{"formula": "wurtzite SiGe", "sg": "P63mc", "case": "(11-20) surface, 5.9 Å film, hydrogen-capped", "xc": "GGA-PBE", "ionization potential (IP) [eV]": 5.09}
{"formula": "Ga2NP", "sg": "P3m1", "case": "(11-20) surface, 5.3 Å film", "xc": "vdW-DF-C09", "ionization potential (IP) [eV]": 5.34}
{"formula": "BiSbTe₃", "sg": "R3m, rhombohedral", "case": "2D sheet, 2 layers", "xc": "HSE06@PBE", "remark": "doubtful", "ionization potential (IP) [eV]": 4.92}
{"formula": "(0001) α-Ga₂O₃ surface", "case": "9.0 Å film", "xc": "HSE06@PBE", "ionization potential (IP) [eV]": 8.28}
{"formula": "GaAlP2", "sg": "P3m1", "case": "(11-20) surface, 11.5 Å film", "xc": "HSE06@PBE", "ionization potential (IP) [eV]": 6.01}
{"formula": "ordered GaSe₀.₅S₀.₅", "sg": "P3̄m1, trigonal", "case": "2D sheet, 3 layers", "xc": "PBE+D3(BJ)", "remark": "doubtful", "ionization potential (IP) [eV]": 5.72}
{"formula": "In2Al2Se3Te3", "case": "neutral Te-on-Se antisite (next to 1 Al and 2 In) in a sheet, 20-atom cell", "xc": "GGA-PBE", "remark": "doubtful", "ionization potential (IP) [eV]": 5.27}
{"formula": "PtZr₃Se₈", "case": "2D sheet", "xc": "HSE06@PBE", "ionization potential (IP) [eV]": 5.71}
{"formula": "(112̄0) ordered Ga₀.₈Al₀.₂P surface", "sg": "R3m, rhombohedral", "case": "3.8 Å film", "xc": "LDA", "ionization potential (IP) [eV]": 5.81}
{"formula": "NaSrAs", "sg": "P-62m", "case": "(10-10) surface, 20.2 Å film", "xc": "PW91", "ionization potential (IP) [eV]": 2.79}
{"formula": "Mo₂WS₆", "case": "v_W× in a sheet, 36-atom cell", "xc": "LDA", "ionization potential (IP) [eV]": 5.79}
{"formula": "(112̄0) Cd₂PCl surface", "sg": "R3m, rhombohedral", "case": "8.6 Å film", "xc": "r²SCAN", "ionization potential (IP) [eV]": 5.53}
{"formula": "(001) ZnS surface", "sg": "P4₂/mnm, tetragonal", "case": "11.4 Å film", "xc": "r²SCAN", "ionization potential (IP) [eV]": 6.31, "measured": "ZnS (phase not stated): ionisation energy = 7.5 eV (photothreshold)"}
{"formula": "galena (PbS)", "case": "(001)-oriented surface, 5.9 Å film", "xc": "GGA-PBEsol", "ionization potential (IP) [eV]": 4.43, "measured": "PbS (Fm-3m): ionisation energy = 5 eV (photoemission threshold)"}
{"formula": "(110) 3C-AlN surface", "case": "6.2 Å film", "xc": "r²SCAN", "ionization potential (IP) [eV]": 5.91, "measured": "AlN (P63mc): ionisation energy = 9.5 eV (air-exposed epitaxial film, unchanged after sputter and anneal, synchrotron ARUPS)"}
{"formula": "(112̄0) ordered PbS₀.₅Se₀.₅ surface", "sg": "P3m1, trigonal", "case": "7.6 Å film", "xc": "GGA-PBEsol", "ionization potential (IP) [eV]": 4.64}
{"formula": "InAlN2", "sg": "P3m1", "case": "(11-20) surface, 8.3 Å film", "xc": "PBE+D3(BJ)", "ionization potential (IP) [eV]": 5.29}
{"formula": "(112̄0) ScInO₃ surface", "sg": "R3c, rhombohedral", "case": "8.1 Å film", "xc": "r²SCAN", "ionization potential (IP) [eV]": 6.83}
{"formula": "(100) ordered Mg₀.₅Cd₀.₅F₂ surface", "sg": "Cmmm, orthorhombic", "case": "7.0 Å film", "xc": "LDA", "ionization potential (IP) [eV]": 8.66}
{"formula": "SnGeO4", "sg": "Cmmm", "case": "(010) surface, 10.0 Å film", "xc": "r2SCAN+rVV10", "ionization potential (IP) [eV]": 7.53}
{"formula": "ordered Sc₀.₅In₀.₅N", "case": "film with its surfaces parallel to the (112̄0) planes, about 7 Å thick", "xc": "r2SCAN+rVV10", "ionization potential (IP) [eV]": 4.74}
{"formula": "(100) t-HfO₂ surface", "case": "7.2 Å film", "xc": "PBE+rVV10L", "ionization potential (IP) [eV]": 5.88}
{"formula": "(010) GeSiN₂O surface", "sg": "Cc, monoclinic", "case": "5.6 Å film", "xc": "GGA-PBEsol", "ionization potential (IP) [eV]": 6.40}
{"formula": "(110) CaSrPCl surface", "sg": "P4/mmm, tetragonal", "case": "12.1 Å film", "xc": "revPBE+D3(BJ)", "ionization potential (IP) [eV]": 3.28}